First-principles data

With MS2, we obtain for K2InBO4 in F-43m (remark: doubtful) a harmonic average of the effective mass of holes over crystal directions of 3.581 m0.
Calculations on WMoO6 in P4mm (+1.6% uniaxial strain along [100], other dimensions held) with HSEsol yield a theoretical smallest valence-to-conduction band gap at the same k-point of 1.113 eV.
With DFT (LDA), we obtain for Ag2Cu3NiSn2 in R3m (at 4.5 GPa) a mean density of states in a window of roughly ±0.2 eV centred on EF of 0.334 states/eV per atom.
Calculations on LuTe2 in P4/nmm with DFT-PBEsol yield an average volume per atom of 27.1 A^3/atom.
With MACE-MPA-0 (machine-learned potential), we obtain for WMo5 in P4/mmm (-0.8% uniaxial strain along [001]) an average volume per atom of 15.7 A^3/atom.
With PET-MAD-S 1.6 (machine-learned potential), we obtain for Hf2GeSiTe2 in P-4m2 (+2% biaxial strain in the (001) plane) (remark: doubtful: it relaxed to a cell whose proportions differ from the given one's by over 8%) a strain energy per atom of 9.647 meV per atom and a mean in-plane normal stress in the tension-positive convention of 3.279 GPa.
Calculations on SnSi7C8 in R3m (-1.5% uniaxial strain along [0001]) with DFT-PBE yield a lattice parameter a of 3.164 Å, a c of 61.23 Å, a volumetric mass density of 3.861 g/cm³, an average nearest-neighbor distance ⟨dNN⟩ of 1.884 Å, a shortest Si–neighbor distance in the first coordination shell of 1.831 Å and a maximum first-shell bond length around silicon of 1.925 Å.
Calculations on Mn3ZnC in Pm-3m (spins alternating (111) planes) with DFT-PBE (remark: doubtful: it includes the strain energy of another functional's geometry) yield an E − EFM (FM-initialized reference) of 33.65 meV per Mn atom.
With DFT (r2SCAN), we obtain for InGaSe2 in P-6m2 a theoretical smallest valence-to-conduction band gap at the same k-point of 0.789 eV.
Calculations on B20 ruthenium monosilicide with MACE-MPA-0 (machine-learned potential) yield a ΔHf of -0.65 eV atom⁻¹. As measured, RuSi (phase not stated) has a formation enthalpy of -67 kJ/mol (298 K).
Calculations on Fe4Co5Ni in Cmmm with DFT-PBEsol yield a ΔHf of 0.03 eV atom⁻¹.
Calculations on InGa3O6 in R3 (+1.2% biaxial strain in the (0001) plane) with DFT-PBEsol yield a harmonic average of the effective mass of holes over crystal directions of 1.605 m0, a strain energy per atom of 3.620 meV per atom and a mean in-plane normal stress in the tension-positive convention of 4.855 GPa.
Calculations on Cs2AgAlBr6 in Fm-3m with DFT-PBE yield a Hill-averaged Poisson ratio of 0.376, a longitudinal sound velocity vl (polycrystalline) of 2.608 km/s, a transverse elastic wave velocity in the polycrystal of 1.161 km/s and a θD^el of 121.9 K.
With DFT (LDA), we obtain for Janus SnSSe a lowest Γ-point phonon frequency excluding acoustic modes (imaginary reported as negative) of 147.7 cm-1.
Calculations on CuPt-ordered InGaSb2 in R3m with DFT-PBEsol yield a lattice parameter a of 4.467 Å, a c of 21.93 Å, a volumetric mass density of 5.628 g/cm³, an average nearest-neighbor distance ⟨dNN⟩ of 2.693 Å, a shortest In–neighbor distance in the first coordination shell of 2.777 Å and a maximum first-shell bond length around indium of 2.818 Å.
Calculations on Ti2S3Se in P3m1 (-1.5% biaxial strain in the (0001) plane) with DFT (LDA) yield a mean density of states in a window of roughly ±0.2 eV centred on EF of 0.243 states/eV per atom.
With AM05, we obtain for TiCoNi3Si10 in R3m (remark: doubtful: it includes the strain energy of another functional's geometry) a ΔHf of -0.48 eV atom⁻¹.
With DFT-PBE, we obtain for MoNi3Ge2Si2 in Pm (on the lattice of CoNi3Ge2Si2) a theoretical VBM–CBM gap of 0.00 eV.
Calculations on Sr3MgO4 in P4/mmm with rigid-ion Morse (force field) yield an average volume per atom of 15.5 A^3/atom.
Calculations on C15 CaAl2 with rev-vdW-DF2 yield a Hill-averaged Poisson ratio of 0.192, a longitudinal sound velocity vl (polycrystalline) of 6.618 km/s, a transverse elastic wave velocity in the polycrystal of 4.087 km/s and a θD^el of 483.7 K.
With DFT-PBE, we obtain for matlockite (PbFCl) in P4/nmm (-3% biaxial strain in the (001) plane) a lowest Γ-point phonon frequency excluding acoustic modes (imaginary reported as negative) of 42.46 cm-1, a direction-averaged optical dielectric constant of 4.512, a long-wavelength refractive index n∞ averaged over polarisation directions of 2.124 and a birefringence (ne − no) of -0.193. In experiments on unstrained PbFCl (matlockite, P4/nmm), the refractive index is 2.1 (at 589 nm).
With PET-OMat-S (machine-learned potential), we obtain for W3TlO9 in P6mm (-1.2% biaxial strain in the (10-10) plane) an average volume per atom of 14.4 A^3/atom.
With PET-MAD-S 1.6 (machine-learned potential), we obtain for GaAlBSb3 in P3m1 a c44 of 30.97 GPa.
With PET-OMat-S (machine-learned potential), we obtain for Mo2AgTe4 in Fd-3m a VRH shear modulus G of 17.69 GPa, a VRH Young's modulus of 46.64 GPa, a c11 of 66.81 GPa, a c12 of 30.70 GPa, a c44 of 17.46 GPa and a Hill-averaged Poisson ratio of 0.318.
With DFT-PBE, we obtain for SnSi2 in Fm-3m a mean density of states in a window of roughly ±0.2 eV centred on EF of 0.594 states/eV per atom and a Fermi-surface average of vF of 10.61 10⁵ m/s.
With DFT (LDA), we obtain for Sn3Se2Te in Immm a theoretical VBM–CBM gap of 0.00 eV.
Calculations on B2 ruthenium aluminide (-3% uniaxial strain along [001]) with DFT (LDA) yield a mean density of states in a window of roughly ±0.2 eV centred on EF of 0.747 states/eV per atom, a Fermi-surface average of vF of 5.802 10⁵ m/s, a strain energy per atom of 9.655 meV per atom and a σ_uniaxial (tensile > 0) of -8.127 GPa.
Calculations on PbSi7 in Cm with DFT-PBE (remark: doubtful: it includes the strain energy of another functional's geometry) yield a ΔHf of 0.21 eV atom⁻¹.
With DFT-PBEsol, we obtain for Bi3Sb5 in R3m (-1.5% biaxial strain in the (0001) plane) a (0001) out-of-plane strain of 1.657 %.
Calculations on LiCH3O3 in Pna21 with PBE+D3(BJ) yield an average electron effective mass of 3.18 m0.
Calculations on MgLa2O4 in I4/mmm with DFT-PBEsol (remark: doubtful: it includes the strain energy of another functional's geometry) yield a ΔHf of -3.29 eV atom⁻¹.
Calculations on Pb3As2O8 in C2 with PBE+U (remark: doubtful) yield a harmonic average of the effective mass of holes over crystal directions of 2.198 m0.